Calculated properties

Formula  Space group  Case  Theory  Remark  Result  experiment
In$_2$Ga$_2$AlP$_5$  No. 8  neutral phosphorus monovacancy (site 5 of 5), 30-atom simulation cell, with respect to the elemental phases  SevenNet-0 (machine-learned potential)  -  defect formation energy 2.31 eV  -
TaNbMo$_2$As$_8$  No. 1  -  DFT-PBE  -  electronic DOS in a window of about ±0.4 eV centered on the Fermi energy 0.427 states/eV per atom; mixing enthalpy with respect to Cm NbMoAs$_4$ and Cm TaMoAs$_4$ -0.240 meV/atom  -
baddeleyite-type TiO2  P21/c  (001) surface, 9.9 Å film  DFT-PBE  -  electron affinity 4.87 eV  TiO2 (phase not stated): electron affinity 4.1 eV (from conduction band minimum versus vacuum)
wurtzite gallium phosphide(10-10) surface  -  thickness t = 6.7 Å  PBE0@PBE  -  electron affinity 3.15 eV  GaP (cubic, F-43m): electron affinity 3.8 eV
HfSSe  No. 156  2D sheet, 2 layers thick  DFT-PBEsol  doubtful  ionization potential 5.98 eV  -
Zn$_4$SnSiO$_8$  No. 216  hydrogen on the oxygen site (1-fold site), site fraction 1/32  DFT-PBEsol  -  energy of substitution 4.18 eV  -
Nb4AsP3  C2  Hf substituting for Nb (site 2 of 3), 25% Hf  r²SCAN+rVV10  -  electronic DOS in a window of about ±0.4 eV centered on the Fermi energy 0.417 states/eV per atom  -
ordered Mg$_{0.75}$Zn$_{0.25}$O  No. 221  indium on the magnesium site, site fraction 1/12  r²SCAN+D3(BJ)  doubtful  net spin magnetic moment per cell 0.366 μ_B; largest on-site spin moment 0.032 μ_B  -
Mg$_2$ZnCd$_3$O$_6$  No. 8  silver on the cadmium site (site 2 of 3), site fraction 1/6  mBJ  -  net spin magnetic moment per cell 1 μ_B; largest on-site spin moment 0.355 μ_B  -
ordered Sn$_{0.5}$Ge$_{0.5}$O$_2$(1 0 0) surface  No. 113  thickness t = 9.2 Å  DFT-PBE  -  electron affinity 6.27 eV  -
Sn$_2$Hf$_3$GeSi$_2$O$_{16}$  No. 25  -  MACE-MPA-0 (machine-learned potential)  -  E$_f$ -2.64 eV atom⁻¹  -
C$_3$Si  No. 156  indium on the silicon site, site fraction 1/9  DFT-r2SCAN  -  lattice parameter a 2.839 Å; unit-cell parameter c 4.789 Å; average bond length at the dopant site (4 nearest neighbors) 2.035 Å; change in average atomic volume 3.083 %  -
Al$_2$NP  No. 156  -  DFT-PBEsol  -  bulk elastic modulus 117 GPa  -
Bi$_7$AsSe$_4$  No. 156  neutral arsenic on the bismuth site (site 2 of 7), supercell of 36 atoms  DFT-r2SCAN  doubtful  electronic DOS in a window of about ±0.4 eV centered on the Fermi energy 0.430 states/eV per atom  -
GaAlPSb  No. 156  -  PET-OMat-S (machine-learned potential)  without LO-TO splitting  maximum zone-center phonon frequency (no LO-TO splitting) 395 cm-1  -
Bi$_2$GaSbTe$_6$  No. 8  -  DFT-HSE06  -  calculated energy band gap 0.52 eV  -
K$_2$TiF$_6$ (potassium hexafluorotitanate)  No. 164  -  DFT-PBE  -  E$_f$ -3.25 eV atom⁻¹  -
Zn$_3$O$_2$S(1 0 0) surface  No. 44  thickness t = 3.5 Å  HSE06@PBE  -  ionization potential 7.54 eV  -
TiSiO$_4$ (titanium orthosilicate)  No. 31  -  rigid-ion Morse (force field)  -  mean atomic volume 9.4 A^3/atom  -
ordered W$_{0.5}$Mo$_{0.5}$O$_2$  No. 8  -  PBE+D3(BJ)  doubtful  CBM effective mass 0.65 m₀  -
MgSi  No. 2  -  DFT-r2SCAN  -  electronic DOS in a window of about ±0.4 eV centered on the Fermi energy 0.252 states/eV per atom  -
CdSe  -  (10-10) film, about 8 Å thick, with Te for the outermost Se  rVV10  -  calculated min. direct gap 0.817 eV  -
ordered Si$_{1.5}$Ge$_{1.5}$N$_4$  No. 5  -  DFT-PBE  -  calculated energy band gap 3.00 eV  -
diamond cubic silicon(0 0 1) surface  No. 227  film thickness: 5.4 Å, termination: H  DFT-r2SCAN  -  centre-to-centre vertical distance between the film's highest and lowest atoms other than hydrogen 4.025 Å; smallest separation between two non-hydrogen atoms 2.340 Å  -
Hf$_2$Ti$_2$NbC$_2$N$_3$  No. 44  -  DFT-PBE  doubtful: it includes the strain energy of another functional's geometry  mixing enthalpy with respect to Imm2 Hf$_2$Ti$_2$NbN$_5$ and Imm2 Hf$_2$Ti$_2$NbC$_5$ -56.72 meV/atom  -
NiTi$_2$  No. 225  -  DFT-PBE  -  lattice parameter a 5.850 Å  -
BaTlSiH(11-20) surface  No. 156  thickness t = 4.5 Å  DFT (LDA)  -  electron affinity 3.58 eV  -
InGaPSb  No. 156  nitrogen on the phosphorus site (next to 1 Ga and 3 In), site fraction 1/8  DFT-PBEsol  -  energy of substitution 1.09 eV  -
β-yttrium disilicate  No. 12  -  revPBE  -  CBM effective mass 0.55 m₀  -
beta-silicon nitride  No. 176  oxygen on the nitrogen site (site 1 of 2), site fraction 1/24  DFT (LDA)  doubtful: it includes the strain energy of another functional's geometry  energy of substitution 0.98 eV  -
Sr$_4$H$_3$F$_5$  No. 215  -  PET-MAD-S 1.6 (machine-learned potential)  -  bulk elastic modulus 59 GPa  -
ZnSiN$_2$ (zinc silicon nitride)  No. 160  -  DFT-PBEsol  doubtful  E$_f$ -0.58 eV atom⁻¹  -